When a single K interstitial in a-C:H with 36% H content (q = 0, ensemble mean over amorphous models, lowest-energy site in each) is calculated with PBEsol on r2SCAN geometries (remark: not checked against measurements; the glass is a bond-switching model; the glass settled further in some cells; charge or spin leaves the guest in some cells; an electronic state is unsure), the incorporation energy with respect to bulk K is 0.22 eV and the E_sol vs. isolated K atom is -0.71 eV.
When the reaction OH* → H* + O* on Al-terminated RuAl(100) precovered with 20.5 O per nm² (1.07 nm² cell) is calculated with harmonic transition-state theory on optB88-vdW//rev-vdW-DF2 (remark: the same calculation in rev-vdW-DF2 missed its lab check on clean surfaces' barriers; the surface itself rearranges; an adsorbed state may be short-lived; the layer has a lower arrangement that the search missed; the barrier may be too high, as the path starts above the reactants' lowest state; the saddle has no imaginary mode on a rigid slab; may include a further rebuilding of the surface), the log10 of the backward rate constant in site⁻¹ s⁻¹ at 300 °C and unit coverages is -6.4.
When a Ga atom (neighbours O at 1.83, 1.85 and 1.87 Å; H at 1.60 Å; nearest metal Zn at 2.89 Å; 1.6 Å from the defect) at an O vacancy holding one H (charge +1; as H on metal; the missing O was bonded to 1 In and 2 Ga; nearest metals Ga at 1.7 Å, In at 2.2 Å, Ga at 2.5 Å, Zn at 3.0 Å and Ga at 3.5 Å) in low-density non-crystalline InGaZnO4 (mass density 5.53 g/cm³) is calculated with r2SCAN (remark: not checked against measurements; a learned potential made the glass; without the cell's charged background, about 0.2 eV higher per unit of positive charge; with the core hole its sign may differ), the initial-state Ga 1s binding energy relative to the average for gallium in the defect-free film is 0.27 eV and the initial-state Ga 1s core-level binding energy shift relative to the same atom in the defect-free structure is 0.41 eV.
We ran r2SCAN on an O atom (bonded to 3 In; 3.70 Å from the defect) at an O vacancy holding one H (charge +1; as H on metal; the missing O was bonded to 1 In and 2 Ga; nearest metals Ga at 2.1 Å, Ga at 2.4 Å, In at 2.7 Å, Zn at 3.2 Å and Zn at 3.2 Å) in amorphous In-Ga-Zn-O (In:Ga:Zn = 2:1:2) (remark: such values missed their lab check; a learned potential made the glass) and found that its nuclear quadrupole coupling constant C_Q of ¹⁷O is 3.90 MHz and its asymmetry parameter η of the electric field gradient tensor is 0.35.
We ran rev-vdW-DF2//r2SCAN+rVV10 on the etch step (*Ge)(*Si)SiCl2 + HCl(g) → (*Si)SiCl3 + *GeH (HCl breaking the Si-Ge back bond; once the site has reacted with 1 HCl) on Si0.5Ge0.5(100)-(2×1), with one Cl on each dimer atom (1.22 nm² cell) (remark: r2SCAN+rVV10 missed its lab check on barriers; includes the strain of a crowded layer; one random arrangement of the alloy; other bonds change too) and found that its reverse activation barrier, Ea,rev is 0.71 eV.
We ran HSE06 on Co on Al's site in zinc-blende AlAs (space group F-43m) (net spin 2 μB at charge 0 and 3 μB at charge -1) (remark: from an extrapolated curve; such values missed their lab check) and found that its lattice relaxation energy in charge state 0, starting from the relaxed structure of charge state -1 is 0.09 eV and its Huang–Rhys factor in charge state 0, starting from the geometry of charge state -1 is 4.3.
When an individual Ti atom on the (111) surface of Al is calculated with transition-state theory on RPBE with r2SCAN+rVV10's prefactor (remark: the same calculation in r2SCAN+rVV10 missed its lab check on barriers; only a scale, as the barrier is under 3 kT), the k_hop per path along the easiest direction (T = 400 °C) is 2.2e+11 s⁻¹.
When the reaction [C5H6O2]H* + Hf(NEtMe)4 → [C5H6O2]Hf(NEtMe)3* + HNEtMe (Hf(NEtMe)4 = tetrakis(ethylmethylamido)hafnium) at a full inhibitor layer of acetylacetone (enol) (bound by Hacac → C5H7O2* + ½ H2; 2.5 per nm²), less one molecule per cell, on clean Ru(0001) surface (cell footprint 1.57 nm²) is calculated with rev-vdW-DF2//r2SCAN+rVV10 (remark: not checked against measurements), the transition-state energy relative to the separated reactants is -0.85 eV, the Ea from the adsorbed state is 0.26 eV, the ΔE, separated reactants → adsorbed products is -1.62 eV and the ΔE, separated reactants → separated products is -1.47 eV.